Task: estimate the phonons at Γ and the response to a field (r²SCAN) result for Mg₁₇HgSi₉ (R3) (temperature: 300, bands: hse06, carriers: holes, doping: 19).
Answer: static permittivity, as AMSET was given it 23.4 and polar phonon's effective energy 34 meV

Task: estimate the phonons at Γ and the response to a field (r²SCAN+rVV10) result for InSe (Pnnm) (temperature: 600, bands: hse06, carriers: electrons, doping: 19).
Answer: static permittivity, as AMSET was given it 18.3 and polar phonon's effective energy 22 meV

Q: What does phonons at Γ and the response to a field (r²SCAN) give for Pt5SeS4 (P42/m) (temperature: 600, bands: hse06, carriers: holes, doping: 19)?
A: The static permittivity, as AMSET was given it is 14.2 and the polar phonon's effective energy is 15 meV.

Q: What does phonons at Γ and the response to a field (r²SCAN+rVV10) give for CsGaSb4 (Pnma) (temperature: 600, bands: hse06, carriers: electrons, doping: 19)?
A: The static permittivity, as AMSET was given it is 11.9 and the polar phonon's effective energy is 12 meV.

Task: estimate the phonons at Γ and the response to a field (r²SCAN) result for CuAuSiTe₃ (Cc) (temperature: 600, bands: hse06, carriers: electrons, doping: 19).
Answer: static permittivity, as AMSET was given it 17.2 and polar phonon's effective energy 15 meV

Task: estimate the phonons at Γ and the response to a field (r²SCAN+rVV10) result for RuInGa2 (P21/c) (temperature: 300, carriers: holes, doping: 19).
Answer: static permittivity, as AMSET was given it 32.3 and polar phonon's effective energy 28 meV

Q: What does phonons at Γ and the response to a field (r²SCAN) give for SnSe₂ (I4̄2d) (temperature: 900, bands: hse06, carriers: holes, doping: 19)?
A: The static permittivity, as AMSET was given it is 9.9 and the polar phonon's effective energy is 15 meV.

Task: estimate the phonons at Γ and the response to a field (r²SCAN+rVV10) result for CuAgAsP₃ (P2₁) (temperature: 600, bands: hse06, carriers: holes, doping: 19).
Answer: static permittivity, as AMSET was given it 15.2 and polar phonon's effective energy 18 meV

Q: What does phonons at Γ and the response to a field (r²SCAN+rVV10) give for WMoTe₄ (P6̄m2) (temperature: 900, bands: hse06, carriers: electrons, doping: 19)?
A: The static permittivity, as AMSET was given it is 15.8 and the polar phonon's effective energy is 29 meV.

Task: estimate the phonons at Γ and the response to a field (r²SCAN) result for AgZn₂AlTe₄ (I4̄2m) (temperature: 900, bands: hse06, carriers: electrons, doping: 19).
Answer: static permittivity, as AMSET was given it 10.2 and polar phonon's effective energy 25 meV

Task: estimate the phonons at Γ and the response to a field (r²SCAN+rVV10) result for As₂Te₂Se (P2₁/c) (temperature: 600, bands: hse06, carriers: electrons, doping: 19).
Answer: static permittivity, as AMSET was given it 15.6 and polar phonon's effective energy 14 meV

Q: What does phonons at Γ and the response to a field (r²SCAN+rVV10) give for Ba₃BiN (P6₃/mmc)?
A: The static permittivity, as AMSET was given it is 32.0 and the polar phonon's effective energy is 22 meV.